Compound  Case  Functional  q_Hirshfeld(Pt) [e]  Hirshfeld charge on the Cp ligand [e]  Least positive Hirshfeld group charge among the methyl ligands [e]  Most positive methyl ligand charge (Hirshfeld) [e]  Integrated spin density on the Pt atom (Hirshfeld partitioning)  Hirshfeld spin density on the cyclopentadienyl ligand
gaseous PtCpMe3⁺  doublet, cation of: (cyclopentadienyl)trimethylplatinum  ωB97X-D3(BJ)  0.58  0.36  0.00  0.05  0.31  0.51